Q: What does rev-vdW-DF2 give for the point defect Ge_{Sn} in Sn₂TaHfS₈ in C2/m (site fraction 1/4) (remark: doubtful: it includes the strain energy of another functional's geometry)?
A: The substitution energy is 0.2 eV.

Q: What does DFT-r2SCAN give for Ta₈B₃P in P422?
A: The density is 14.85 g/cm³, the mean distance to the nearest neighbour is 2.446 Å, the lattice constant a is 5.859 Å, the lattice constant c is 4.922 Å, the mean distance from B to its 10 nearest neighbours is 2.480 Å and the mean distance from P to its 10 nearest neighbours is 2.549 Å.

Q: What does DFT-PBEsol give for SnZnAu₂Sr in I-4m2?
A: The elastic constant C33 is 101.1 GPa, the elastic constant C44 is 24.54 GPa, the Poisson's ratio (Hill average) is 0.396, the longitudinal speed of sound in a polycrystal is 3.108 km/s, the transverse speed of sound in a polycrystal is 1.288 km/s and the elastic Debye temperature is 153.4 K.

Q: What does optB88-vdW give for a (110)-oriented IrV₃ surface in Fm-3m (6.3 Å thick film) (remark: doubtful: it includes the strain energy of another functional's geometry)?
A: The surface energy is 3.1 J/m2.

Q: What does DFT-HSE06 give for the neutral point defect V_{Ge} (next to 3 Te) in Ge₂Bi₂STe₄ in R3m (calculated in a cell of 36 atoms) (remark: doubtful)?
A: The net spin moment of the cell is 0.499 μB and the largest spin moment on one atom is 0.036 μB.

Q: What does PET-OMat-S (machine-learned potential) give for the neutral point defect Co_{In} in InCo₃Y₃ in Cmcm (42-atom simulation cell, with respect to the elemental phases)?
A: The formation energy is 0.9 eV.

Task: estimate the SCAN+rVV10 result for Ga substituting for Si (5-fold site) in La2ScPd4Si3 in C222 (1 in 9) (remark: doubtful: it includes the strain energy of another functional's geometry).
Answer: substitution energy 0.2 eV

Task: estimate the r2SCAN+D3(BJ) result for the point defect Te_{Br} in H₆AlO₄Br in C2/c (site fraction 1/4).
Answer: net spin moment of the cell 1 μB and largest spin moment on one atom 0.392 μB